Compound  System  Method  Remark  Result
Ge(001)-(2×1), bare except at the reaction site  reaction Cl* + H* → HCl(g) (recombinative desorption) at facing atoms of two dimer rows (Ge-Cl and Ge-H), 2.56 nm² supercell  transition-state theory on RPBE//r²SCAN+rVV10  r2SCAN+rVV10 missed its lab check on barriers  log₁₀ of the first-order rate constant for barrier crossing at 300 °C, in s⁻¹ 3.6; log₁₀ of the first-order rate constant for barrier crossing at 400 °C, in s⁻¹ 5.1; log₁₀ of the first-order rate constant for barrier crossing at 500 °C, in s⁻¹ 6.2
α-cristobalite SiO2(101) with 4.9 single silanols per nm²  reaction O-H* + Si3H8 → O-SiH2(SiH3)* + SiH4 (first ligand exchange), 1.63 nm² cell  transition-state theory on HSE06-D3(BJ)//r²SCAN+rVV10 with a CCSD(T) cluster correction  r2SCAN+rVV10 missed its lab check on barriers  base-10 logarithm of the forward reaction rate constant (s⁻¹) from the adsorbed complex at 300 °C -5.1; base-10 logarithm of the forward reaction rate constant (s⁻¹) from the adsorbed complex at 400 °C -2.6
Si(100)-(2×1) fully terminated by H–Si–Si–NH2 dimers, all oriented the same way along the row  reaction N-H* + Ti(NMe2)4 → N-Ti(NMe2)3* + HNMe2 (first ligand exchange), cell area 1.18 nm²  transition-state theory on HSE06-D3(BJ)//r²SCAN+rVV10 with a ωB97M-V cluster correction  r2SCAN+rVV10 missed its lab check on barriers  base-10 logarithm of the forward reaction rate constant (s⁻¹) from the adsorbed complex at 100 °C 5.3; base-10 logarithm of the forward reaction rate constant (s⁻¹) from the adsorbed complex at 200 °C 6.9; base-10 logarithm of the forward reaction rate constant (s⁻¹) from the adsorbed complex at 300 °C 8.0; base-10 logarithm of the forward reaction rate constant (s⁻¹) from the adsorbed complex at 400 °C 8.7